Relaxed structures from a DFT study of these cases:
- H2 adsorbed on β-Si3N4(0001) with 6.0 OH and 6.0 NH per nm², carrying the product of O-H* + Ru(EtCp)(NC4H4) → O-Ru(EtCp)* + pyrrole
- the reaction Ru(EtCp)* + H2 → RuH(EtCp)* + H* (with that H on an atom that held the fragment) on β-Si3N4(0001) with 6.0 OH and 6.0 NH per nm², carrying the product of O-H* + Ru(EtCp)(NC4H4) → O-Ru(EtCp)* + pyrrole
- the reaction Ru(EtCp)* + H2 → RuH* + EtCpH on β-Si3N4(0001) with 6.0 OH and 6.0 NH per nm², carrying the product of O-H* + Ru(EtCp)(NC4H4) → O-Ru(EtCp)* + pyrrole

They can include metastable forms and reference structures, such as a clean host or a free molecule. Learned potentials proposed many of the starting structures, and made any amorphous part.

A slab (C7H44N60O9RuSi45), relaxed in r2SCAN+rVV10 with the first 60 atoms held:
166
Lattice="13.1581 0 0 -6.5791 11.3953 0 0 0 27.5" pbc="T T F"
H 10.907 0.976 6
H 6.859 1.361 6
H 1.971 1.461 6
H 4.328 4.775 6
H 0.28 5.159 6
H 8.55 5.26 6
H -2.251 8.573 6
H 6.859 8.958 6
H 1.971 9.058 6
H 4.546 1.866 6.36
H -0.657 2.727 6.36
H 9.268 3.005 6.359
H -2.033 5.664 6.36
H 5.922 6.525 6.36
H 2.69 6.803 6.359
H 4.546 9.463 6.36
H -0.657 10.323 6.36
H -3.89 10.602 6.359
N 8.772 0 7.197
Si 10.487 0.212 7.197
Si 7.731 1.378 7.197
Si 1.52 2.207 7.197
N -0.203 2.392 7.197
N 4.609 2.426 7.197
N 8.752 2.779 7.197
N 2.193 3.798 7.197
Si 3.908 4.011 7.197
Si 1.152 5.177 7.197
Si 8.099 6.006 7.197
N -1.97 6.225 7.197
N 6.376 6.19 7.197
N 2.173 6.577 7.197
N -4.386 7.597 7.197
Si -2.672 7.809 7.197
Si 7.731 8.975 7.197
Si 1.52 9.804 7.197
N -0.203 9.989 7.197
N 4.609 10.023 7.197
N -4.406 10.375 7.197
N 4.386 0 8.649
N 10.985 1.02 8.649
N 1.97 1.372 8.649
N 6.782 1.406 8.649
Si 5.059 1.591 8.649
Si -1.152 2.42 8.649
Si 9.251 3.586 8.649
N -2.193 3.798 8.649
N 4.406 4.818 8.649
N 0.203 5.205 8.649
N 8.549 5.171 8.649
Si -1.52 5.39 8.649
Si 5.427 6.218 8.649
Si 2.672 7.384 8.649
N 4.386 7.597 8.649
N -2.173 8.617 8.649
N 1.97 8.969 8.649
N 6.782 9.003 8.649
Si 5.059 9.188 8.649
Si -1.152 10.017 8.649
Si -3.908 11.183 8.649
N 8.773 0.004 10.119
Si 10.493 0.2 10.099
Si 7.738 1.391 10.101
Si 1.505 2.209 10.099
N -0.221 2.401 10.099
N 4.614 2.406 10.102
N 8.767 2.79 10.099
N 2.193 3.798 10.124
Si 3.915 3.994 10.099
Si 1.161 5.19 10.099
Si 8.082 6.006 10.097
N -1.966 6.21 10.1
N 6.357 6.192 10.1
N 2.187 6.59 10.1
N 8.766 7.595 10.117
Si -2.672 7.798 10.1
Si 7.738 8.987 10.097
Si 1.509 9.809 10.097
N -0.218 9.991 10.099
N 4.617 10.008 10.1
N -4.398 10.389 10.098
N 8.519 5.169 11.547
N -2.189 8.602 11.547
N 1.981 8.988 11.54
N 6.799 9.025 11.55
N 11.001 0.997 11.55
N 1.938 1.374 11.552
N 6.799 1.43 11.554
Si 5.079 1.579 11.567
Si -1.165 2.411 11.562
Si 9.245 3.599 11.562
N 4.415 4.79 11.552
N 0.22 5.229 11.552
Si -1.502 5.395 11.565
Si 5.413 6.2 11.562
Si 2.669 7.409 11.559
Si 5.078 9.184 11.562
Si -1.162 9.994 11.563
Si -3.912 11.199 11.561
N -2.193 3.805 11.666
N 4.391 7.595 11.663
N -2.196 11.39 11.656
N -0.139 9.986 12.919
Si 10.476 0.224 13.018
Si 7.723 1.345 13.029
Si 1.535 2.218 13.018
N -0.168 2.43 12.969
N 4.56 2.439 12.969
N 8.761 2.725 12.967
Si 3.89 4.016 13.019
Si 1.154 5.165 13.016
Si 8.114 6.013 13.008
N 6.408 6.214 12.972
N -2.009 6.257 12.971
N 2.182 6.536 12.965
Si -2.681 7.84 13.03
Si 7.733 8.951 13.013
Si 1.54 9.816 13.01
N 4.577 10.04 12.975
N -4.4 10.329 12.973
N 8.784 0 13.15
N 8.767 7.589 13.143
N 2.19 3.801 13.158
H 4.113 1.814 13.639
H 9.539 2.62 13.618
H -0.474 3.148 13.625
H -2.474 5.633 13.63
H 2.95 6.454 13.63
H 6.109 6.942 13.62
H 4.092 9.42 13.625
H -3.617 10.226 13.62
H -0.623 10.182 13.786
H 1.875 0.422 14.206
H 11.86 1.408 14.224
H 8.451 4.2 14.169
H 5.272 5.207 14.213
H -0.542 5.809 14.233
H 6.011 9.547 14.217
O 10.946 1.092 14.319
O 2.043 1.374 14.32
H 6.038 1.986 14.262
O 4.36 4.885 14.32
O 0.171 5.151 14.325
O 8.619 5.152 14.307
H 1.834 8.046 14.254
O -2.218 8.732 14.303
O 6.747 8.918 14.318
O 2.053 8.988 14.325
O 6.773 1.36 14.35
H -2.89 5.428 16.125
Ru -2.016 8.11 16.13
H 8.026 6.904 16.332
H -0.296 5.935 16.773
C -2.527 6.204 16.783
H -4.939 9.385 16.838
C -1.161 6.471 17.137
C 8.312 7.276 17.319
C -3.362 7.18 17.439
H 6.687 8.7 17.366
C 7.763 8.68 17.537
H 7.866 6.584 18.047
C -1.149 7.591 18.022
C -2.489 8.025 18.206
H -0.269 8.069 18.425
H -5.209 9.032 18.553
H -2.795 8.895 18.766

A slab (C7H46N60O9RuSi45), relaxed in r2SCAN+rVV10 with the first 60 atoms held:
168
Lattice="13.1581 0 0 -6.5791 11.3953 0 0 0 27.5" pbc="T T F"
H 10.907 0.976 6
H 6.859 1.361 6
H 1.971 1.461 6
H 4.328 4.775 6
H 0.28 5.159 6
H 8.55 5.26 6
H -2.251 8.573 6
H 6.859 8.958 6
H 1.971 9.058 6
H 4.546 1.866 6.36
H -0.657 2.727 6.36
H 9.268 3.005 6.359
H -2.033 5.664 6.36
H 5.922 6.525 6.36
H 2.69 6.803 6.359
H 4.546 9.463 6.36
H -0.657 10.323 6.36
H -3.89 10.602 6.359
N 8.772 0 7.197
Si 10.487 0.212 7.197
Si 7.731 1.378 7.197
Si 1.52 2.207 7.197
N -0.203 2.392 7.197
N 4.609 2.426 7.197
N 8.752 2.779 7.197
N 2.193 3.798 7.197
Si 3.908 4.011 7.197
Si 1.152 5.177 7.197
Si 8.099 6.006 7.197
N -1.97 6.225 7.197
N 6.376 6.19 7.197
N 2.173 6.577 7.197
N -4.386 7.597 7.197
Si -2.672 7.809 7.197
Si 7.731 8.975 7.197
Si 1.52 9.804 7.197
N -0.203 9.989 7.197
N 4.609 10.023 7.197
N -4.406 10.375 7.197
N 4.386 0 8.649
N 10.985 1.02 8.649
N 1.97 1.372 8.649
N 6.782 1.406 8.649
Si 5.059 1.591 8.649
Si -1.152 2.42 8.649
Si 9.251 3.586 8.649
N -2.193 3.798 8.649
N 4.406 4.818 8.649
N 0.203 5.205 8.649
N 8.549 5.171 8.649
Si -1.52 5.39 8.649
Si 5.427 6.218 8.649
Si 2.672 7.384 8.649
N 4.386 7.597 8.649
N -2.173 8.617 8.649
N 1.97 8.969 8.649
N 6.782 9.003 8.649
Si 5.059 9.188 8.649
Si -1.152 10.017 8.649
Si -3.908 11.183 8.649
N 8.774 0.005 10.117
Si 10.493 0.2 10.098
Si 7.736 1.391 10.103
Si 1.504 2.208 10.099
N -0.221 2.401 10.1
N 4.614 2.407 10.101
N 8.761 2.796 10.099
N 2.193 3.798 10.126
Si 3.915 3.993 10.1
Si 1.161 5.19 10.099
Si 8.081 6.006 10.099
N -1.969 6.208 10.097
N 6.357 6.19 10.1
N 2.187 6.589 10.099
N 8.765 7.595 10.142
Si -2.67 7.797 10.101
Si 7.738 8.989 10.099
Si 1.509 9.808 10.098
N -0.217 9.993 10.101
N 4.623 10.009 10.099
N -4.402 10.389 10.095
N 11 0.996 11.549
N -2.193 8.599 11.542
N 1.987 8.991 11.539
N 1.933 1.371 11.552
N 6.795 1.423 11.555
Si 5.075 1.575 11.566
Si -1.164 2.41 11.562
Si 9.247 3.603 11.559
N 4.418 4.787 11.555
N 0.219 5.231 11.55
N 8.524 5.183 11.556
Si -1.502 5.394 11.562
Si 5.412 6.198 11.561
Si 2.667 7.41 11.558
N 6.803 9.016 11.556
Si 5.076 9.178 11.559
Si -1.164 9.993 11.568
Si -3.913 11.198 11.557
N -2.2 11.389 11.643
N -2.192 3.805 11.663
N 4.39 7.591 11.659
N -0.155 9.962 12.931
Si 10.463 0.221 13.012
Si 7.714 1.341 13.032
Si 1.535 2.214 13.021
N -0.169 2.43 12.971
N 4.558 2.435 12.969
N 8.769 2.713 12.955
Si 3.889 4.012 13.021
Si 1.153 5.164 13.017
Si 8.11 6.006 13.031
N 6.411 6.232 12.968
N -2.017 6.255 12.967
N 2.185 6.533 12.962
Si -2.64 7.862 13.049
Si 7.723 8.966 13.032
Si 1.523 9.809 13.014
N 4.557 10.034 12.968
N -4.385 10.321 12.969
N 2.192 11.389 13.145
N 2.188 3.799 13.161
N -4.384 7.595 13.308
H 4.116 1.809 13.641
H 9.552 2.598 13.6
H -0.472 3.15 13.626
H -2.498 5.634 13.616
H 2.953 6.45 13.627
H 6.098 6.955 13.616
H 4.045 9.415 13.599
H -3.561 10.164 13.562
H -0.689 9.888 13.798
H 8.448 4.121 14.05
H 5.916 9.57 14.09
H 1.921 0.404 14.173
H 11.853 1.405 14.214
H 5.272 5.201 14.236
H -0.581 5.787 14.168
H 1.845 8.035 14.245
O 10.939 1.088 14.312
O 2.046 1.361 14.314
H 6.034 1.999 14.262
O 4.359 4.88 14.325
O 8.594 5.069 14.272
O 0.154 5.161 14.312
O -2.225 8.789 14.277
O 2.054 8.98 14.319
O 6.67 8.973 14.281
O 6.784 1.394 14.361
H -4.124 9.671 15.688
Ru -3.542 8.035 15.757
H -4.815 9.165 15.882
H -2.796 5.179 16.033
H 6.449 7.12 16.098
H 7.719 4.959 16.442
H -0.94 7.051 16.54
C -2.946 6.09 16.59
C -1.963 7.057 16.892
H 5.528 5.935 17.047
C 6.417 6.568 17.04
C 7.677 5.728 17.212
C 8.949 6.515 17.164
C -2.573 8.116 17.639
H 6.306 7.302 17.84
C -3.952 7.752 17.826
H -2.077 8.991 18.03
H 7.641 5.205 18.176
H -4.685 8.34 18.359

A slab (C7H46N60O9RuSi45), relaxed in r2SCAN+rVV10 with the first 60 atoms held:
168
Lattice="13.1581 0 0 -6.5791 11.3953 0 0 0 27.5" pbc="T T F"
H 10.907 0.976 6
H 6.859 1.361 6
H 1.971 1.461 6
H 4.328 4.775 6
H 0.28 5.159 6
H 8.55 5.26 6
H -2.251 8.573 6
H 6.859 8.958 6
H 1.971 9.058 6
H 4.546 1.866 6.36
H -0.657 2.727 6.36
H 9.268 3.005 6.359
H -2.033 5.664 6.36
H 5.922 6.525 6.36
H 2.69 6.803 6.359
H 4.546 9.463 6.36
H -0.657 10.323 6.36
H -3.89 10.602 6.359
N 8.772 0 7.197
Si 10.487 0.212 7.197
Si 7.731 1.378 7.197
Si 1.52 2.207 7.197
N -0.203 2.392 7.197
N 4.609 2.426 7.197
N 8.752 2.779 7.197
N 2.193 3.798 7.197
Si 3.908 4.011 7.197
Si 1.152 5.177 7.197
Si 8.099 6.006 7.197
N -1.97 6.225 7.197
N 6.376 6.19 7.197
N 2.173 6.577 7.197
N -4.386 7.597 7.197
Si -2.672 7.809 7.197
Si 7.731 8.975 7.197
Si 1.52 9.804 7.197
N -0.203 9.989 7.197
N 4.609 10.023 7.197
N -4.406 10.375 7.197
N 4.386 0 8.649
N 10.985 1.02 8.649
N 1.97 1.372 8.649
N 6.782 1.406 8.649
Si 5.059 1.591 8.649
Si -1.152 2.42 8.649
Si 9.251 3.586 8.649
N -2.193 3.798 8.649
N 4.406 4.818 8.649
N 0.203 5.205 8.649
N 8.549 5.171 8.649
Si -1.52 5.39 8.649
Si 5.427 6.218 8.649
Si 2.672 7.384 8.649
N 4.386 7.597 8.649
N -2.173 8.617 8.649
N 1.97 8.969 8.649
N 6.782 9.003 8.649
Si 5.059 9.188 8.649
Si -1.152 10.017 8.649
Si -3.908 11.183 8.649
N 8.774 0.005 10.12
Si 10.494 0.201 10.099
Si 7.738 1.391 10.102
Si 1.504 2.208 10.099
N -0.221 2.402 10.1
N 4.614 2.406 10.102
N 8.767 2.791 10.099
N 2.193 3.798 10.125
Si 3.915 3.993 10.099
Si 1.16 5.19 10.099
Si 8.083 6.006 10.096
N -1.968 6.21 10.1
N 6.357 6.191 10.1
N 2.188 6.59 10.1
N 8.766 7.595 10.118
Si -2.672 7.799 10.102
Si 7.738 8.987 10.097
Si 1.511 9.809 10.096
N -0.216 9.991 10.097
N 4.619 10.009 10.1
N -4.399 10.389 10.098
N 8.521 5.171 11.548
N -2.19 8.599 11.548
N 1.99 8.991 11.538
N 11.003 0.997 11.55
N 1.936 1.373 11.553
N 6.799 1.429 11.555
Si 5.079 1.576 11.566
Si -1.165 2.413 11.562
Si 9.244 3.599 11.563
N 4.415 4.788 11.553
N 0.219 5.232 11.552
Si -1.503 5.398 11.567
Si 5.414 6.198 11.562
Si 2.672 7.409 11.558
N 6.8 9.025 11.55
Si 5.079 9.184 11.561
Si -1.164 9.992 11.56
Si -3.912 11.198 11.561
N -2.197 11.39 11.648
N -2.194 3.807 11.668
N 4.393 7.594 11.663
N -0.135 9.993 12.907
Si 10.478 0.224 13.018
Si 7.721 1.343 13.031
Si 1.535 2.217 13.019
N -0.168 2.432 12.971
N 4.561 2.436 12.97
N 8.76 2.724 12.967
Si 3.891 4.014 13.019
Si 1.156 5.165 13.015
Si 8.113 6.016 13.007
N 6.408 6.214 12.972
N -2.009 6.256 12.983
N 2.186 6.536 12.965
Si -2.675 7.852 13.047
Si 7.736 8.953 13.013
Si 1.539 9.817 13.007
N 4.576 10.039 12.975
N -4.395 10.329 12.975
N 8.786 -0.001 13.153
N 2.19 3.801 13.161
N 8.769 7.59 13.154
H 4.112 1.811 13.638
H 9.537 2.621 13.619
H -0.471 3.156 13.623
H -2.504 5.625 13.612
H 2.956 6.45 13.627
H 6.108 6.943 13.619
H 4.087 9.419 13.621
H -3.598 10.205 13.605
H -0.658 10.045 13.773
H 1.891 0.414 14.191
H 11.863 1.416 14.213
H 8.45 4.202 14.175
H 5.273 5.204 14.217
H -0.578 5.788 14.165
H 1.832 8.037 14.236
H 6.003 9.55 14.198
O 10.952 1.091 14.319
O 2.042 1.369 14.319
H 6.035 1.983 14.259
O 4.361 4.882 14.321
O 0.159 5.161 14.313
O 8.619 5.155 14.307
O -2.197 8.783 14.264
O 6.741 8.924 14.312
O 2.036 8.983 14.326
O 6.776 1.365 14.356
H -3.011 5.826 15.904
H -0.835 9.987 15.934
H 8.133 7.526 16.169
Ru -1.685 8.39 16.173
H -0.431 9.549 16.529
H -4.419 9.951 16.499
C -2.556 6.496 16.619
H -0.394 5.88 16.675
C -1.183 6.519 17.045
C 8.47 7.899 17.139
H 7.12 9.581 17.087
C -3.249 7.54 17.314
C -4.978 9.391 17.251
H 7.896 7.352 17.899
C -1.043 7.528 18.046
C -2.301 8.176 18.198
H -4.711 9.785 18.233
H -0.126 7.791 18.551
H -2.508 9.012 18.848

A slab (C7H44N60O9RuSi45), relaxed in r2SCAN+rVV10 with the first 60 atoms held:
166
Lattice="13.1581 0 0 -6.5791 11.3953 0 0 0 27.5" pbc="T T F"
H 10.907 0.976 6
H 6.859 1.361 6
H 1.971 1.461 6
H 4.328 4.775 6
H 0.28 5.159 6
H 8.55 5.26 6
H -2.251 8.573 6
H 6.859 8.958 6
H 1.971 9.058 6
H 4.546 1.866 6.36
H -0.657 2.727 6.36
H 9.268 3.005 6.359
H -2.033 5.664 6.36
H 5.922 6.525 6.36
H 2.69 6.803 6.359
H 4.546 9.463 6.36
H -0.657 10.323 6.36
H -3.89 10.602 6.359
N 8.772 0 7.197
Si 10.487 0.212 7.197
Si 7.731 1.378 7.197
Si 1.52 2.207 7.197
N -0.203 2.392 7.197
N 4.609 2.426 7.197
N 8.752 2.779 7.197
N 2.193 3.798 7.197
Si 3.908 4.011 7.197
Si 1.152 5.177 7.197
Si 8.099 6.006 7.197
N -1.97 6.225 7.197
N 6.376 6.19 7.197
N 2.173 6.577 7.197
N -4.386 7.597 7.197
Si -2.672 7.809 7.197
Si 7.731 8.975 7.197
Si 1.52 9.804 7.197
N -0.203 9.989 7.197
N 4.609 10.023 7.197
N -4.406 10.375 7.197
N 4.386 0 8.649
N 10.985 1.02 8.649
N 1.97 1.372 8.649
N 6.782 1.406 8.649
Si 5.059 1.591 8.649
Si -1.152 2.42 8.649
Si 9.251 3.586 8.649
N -2.193 3.798 8.649
N 4.406 4.818 8.649
N 0.203 5.205 8.649
N 8.549 5.171 8.649
Si -1.52 5.39 8.649
Si 5.427 6.218 8.649
Si 2.672 7.384 8.649
N 4.386 7.597 8.649
N -2.173 8.617 8.649
N 1.97 8.969 8.649
N 6.782 9.003 8.649
Si 5.059 9.188 8.649
Si -1.152 10.017 8.649
Si -3.908 11.183 8.649
N 8.774 0.004 10.118
Si 10.493 0.2 10.099
Si 7.738 1.391 10.101
Si 1.505 2.209 10.098
N -0.221 2.401 10.099
N 4.614 2.406 10.102
N 8.767 2.79 10.098
N 2.193 3.799 10.123
Si 3.915 3.994 10.098
Si 1.16 5.19 10.099
Si 8.083 6.006 10.096
N -1.967 6.21 10.101
N 6.357 6.193 10.1
N 2.187 6.59 10.1
N 8.767 7.595 10.117
Si -2.671 7.799 10.101
Si 7.738 8.987 10.097
Si 1.51 9.809 10.097
N -0.217 9.991 10.099
N 4.617 10.008 10.1
N -4.398 10.389 10.099
N 8.52 5.169 11.546
N 1.983 8.989 11.539
N 11.003 0.995 11.55
N 1.939 1.375 11.551
N 6.8 1.428 11.554
Si 5.079 1.578 11.567
Si -1.164 2.411 11.562
Si 9.245 3.599 11.562
N 4.416 4.79 11.551
N 0.219 5.23 11.552
Si -1.502 5.395 11.567
Si 5.413 6.2 11.561
Si 2.669 7.409 11.559
N -2.188 8.6 11.55
N 6.799 9.025 11.551
Si 5.077 9.183 11.561
Si -1.162 9.994 11.565
Si -3.913 11.2 11.561
N -2.193 3.804 11.666
N 4.39 7.595 11.662
N -2.196 11.39 11.657
N -0.139 9.983 12.921
Si 10.478 0.223 13.018
Si 7.723 1.344 13.029
Si 1.536 2.222 13.013
N -0.168 2.43 12.97
N 4.562 2.44 12.969
N 8.761 2.724 12.966
Si 3.89 4.017 13.017
Si 1.153 5.167 13.017
Si 8.113 6.013 13.007
N 6.409 6.215 12.969
N -2.01 6.254 12.977
N 2.182 6.537 12.965
Si -2.678 7.84 13.034
Si 7.734 8.951 13.013
Si 1.541 9.815 13.01
N 4.578 10.038 12.977
N -4.403 10.331 12.973
N 8.785 -0.001 13.15
N 8.768 7.59 13.143
N 2.191 3.803 13.152
H 4.114 1.816 13.638
H 9.539 2.62 13.618
H -0.469 3.154 13.623
H -2.482 5.63 13.631
H 2.949 6.454 13.631
H 6.106 6.939 13.62
H 4.081 9.419 13.619
H -3.623 10.233 13.624
H -0.626 10.152 13.792
H 1.867 0.432 14.219
H 11.863 1.417 14.212
H 8.451 4.196 14.16
H 5.273 5.202 14.22
H -0.557 5.785 14.224
H 5.996 9.538 14.195
O 10.952 1.091 14.318
O 2.047 1.383 14.317
O 6.773 1.361 14.35
H 6.038 1.986 14.258
O 4.359 4.884 14.32
O 0.169 5.143 14.322
O 8.615 5.149 14.303
H 1.842 8.045 14.253
O -2.204 8.723 14.309
O 6.743 8.922 14.318
O 2.059 8.988 14.323
Ru -2.503 8.335 16.19
H -5.421 10.341 16.324
H 9.568 5.739 16.371
H -3.854 11.16 16.362
H 7.905 7.858 16.455
C -3.434 6.634 16.952
C -4.326 7.758 17.002
C -4.732 10.903 16.958
H 1.362 0.44 17.246
C -2.299 6.944 17.776
H -1.428 6.32 17.91
C -3.74 8.756 17.862
C -4.32 10.095 18.186
C -2.501 8.232 18.342
H -5.19 9.939 18.833
H -3.593 10.66 18.775
H -1.801 8.769 18.964

A slab (C7H46N60O9RuSi45), relaxed in r2SCAN+rVV10 with the first 60 atoms held:
168
Lattice="13.1581 0 0 -6.5791 11.3953 0 0 0 27.5" pbc="T T F"
H 10.907 0.976 6
H 6.859 1.361 6
H 1.971 1.461 6
H 4.328 4.775 6
H 0.28 5.159 6
H 8.55 5.26 6
H -2.251 8.573 6
H 6.859 8.958 6
H 1.971 9.058 6
H 4.546 1.866 6.36
H -0.657 2.727 6.36
H 9.268 3.005 6.359
H -2.033 5.664 6.36
H 5.922 6.525 6.36
H 2.69 6.803 6.359
H 4.546 9.463 6.36
H -0.657 10.323 6.36
H -3.89 10.602 6.359
N 8.772 0 7.197
Si 10.487 0.212 7.197
Si 7.731 1.378 7.197
Si 1.52 2.207 7.197
N -0.203 2.392 7.197
N 4.609 2.426 7.197
N 8.752 2.779 7.197
N 2.193 3.798 7.197
Si 3.908 4.011 7.197
Si 1.152 5.177 7.197
Si 8.099 6.006 7.197
N -1.97 6.225 7.197
N 6.376 6.19 7.197
N 2.173 6.577 7.197
N -4.386 7.597 7.197
Si -2.672 7.809 7.197
Si 7.731 8.975 7.197
Si 1.52 9.804 7.197
N -0.203 9.989 7.197
N 4.609 10.023 7.197
N -4.406 10.375 7.197
N 4.386 0 8.649
N 10.985 1.02 8.649
N 1.97 1.372 8.649
N 6.782 1.406 8.649
Si 5.059 1.591 8.649
Si -1.152 2.42 8.649
Si 9.251 3.586 8.649
N -2.193 3.798 8.649
N 4.406 4.818 8.649
N 0.203 5.205 8.649
N 8.549 5.171 8.649
Si -1.52 5.39 8.649
Si 5.427 6.218 8.649
Si 2.672 7.384 8.649
N 4.386 7.597 8.649
N -2.173 8.617 8.649
N 1.97 8.969 8.649
N 6.782 9.003 8.649
Si 5.059 9.188 8.649
Si -1.152 10.017 8.649
Si -3.908 11.183 8.649
N 8.774 0.006 10.117
Si 10.494 0.2 10.098
Si 7.737 1.392 10.103
Si 1.503 2.208 10.099
N -0.222 2.401 10.1
N 4.614 2.407 10.101
N 8.759 2.799 10.102
N 2.193 3.797 10.124
Si 3.915 3.993 10.099
Si 1.161 5.189 10.098
Si 8.081 6.004 10.103
N -1.969 6.208 10.096
N 6.356 6.189 10.101
N 2.186 6.589 10.099
N 8.765 7.594 10.142
Si -2.672 7.796 10.097
Si 7.736 8.988 10.101
Si 1.51 9.809 10.098
N -0.217 9.994 10.1
N 4.623 10.009 10.099
N -4.401 10.388 10.094
N 10.999 0.996 11.549
N 1.933 1.37 11.55
N 0.219 5.228 11.548
N -2.195 8.602 11.534
N 1.987 8.992 11.539
N 6.795 1.423 11.555
Si 5.075 1.575 11.565
Si -1.166 2.411 11.563
Si 9.244 3.605 11.565
N 4.417 4.787 11.554
N 8.522 5.184 11.565
Si -1.501 5.394 11.559
Si 5.411 6.199 11.562
Si 2.666 7.41 11.558
N 6.804 9.018 11.559
Si 5.076 9.178 11.558
Si -1.164 9.995 11.565
Si -3.913 11.196 11.555
N -2.2 11.39 11.644
N -2.194 3.806 11.664
N 4.388 7.592 11.659
N -0.156 9.962 12.929
Si 10.461 0.223 13.012
Si 7.714 1.342 13.032
Si 1.533 2.215 13.017
N -0.171 2.43 12.971
N 4.559 2.436 12.969
N 8.764 2.715 12.96
Si 3.888 4.013 13.02
Si 1.152 5.162 13.015
Si 8.103 6.004 13.043
N 6.406 6.234 12.97
N -2.02 6.257 12.958
N 2.18 6.533 12.961
Si -2.643 7.862 13.036
Si 7.72 8.969 13.041
Si 1.522 9.809 13.014
N 4.552 10.034 12.965
N -4.388 10.326 12.972
N 2.19 11.39 13.148
N 2.188 3.797 13.158
N -4.386 7.597 13.31
H 4.109 1.81 13.637
H 9.539 2.613 13.615
H -0.473 3.15 13.627
H -2.486 5.628 13.61
H 2.944 6.456 13.631
H 6.093 6.957 13.617
H 4.039 9.415 13.595
H -3.571 10.162 13.573
H -0.692 9.878 13.794
H 1.943 0.389 14.111
H 8.421 4.14 14.121
H 5.901 9.568 14.066
H 11.851 1.407 14.215
H 5.271 5.196 14.232
H -0.554 5.792 14.221
O 10.939 1.085 14.314
O 2.045 1.344 14.301
H 6.029 2.004 14.251
O 4.357 4.88 14.322
O 0.163 5.142 14.316
O 8.572 5.089 14.308
H 1.829 8.043 14.265
O -2.223 8.793 14.261
O 2.05 8.985 14.324
O 6.654 8.974 14.276
O 6.774 1.392 14.358
H -2.609 6.628 15.643
H -2.341 11.192 15.619
Ru -3.576 8.08 15.718
H -3.426 6.385 15.868
H -5.037 10.636 15.923
H -0.593 9.424 16.186
H -0.041 11.083 16.441
C -4.575 9.837 16.479
C -2.175 10.828 16.638
H 6.897 8.373 16.759
C -0.745 10.324 16.784
C 7.92 8.646 16.959
C -3.227 9.814 16.955
H 4.24 0.299 17.291
C -4.309 7.91 17.736
C -3.052 8.609 17.711
H -0.508 10.089 17.824
H 8.657 6.969 18.228
H -2.139 8.294 18.192
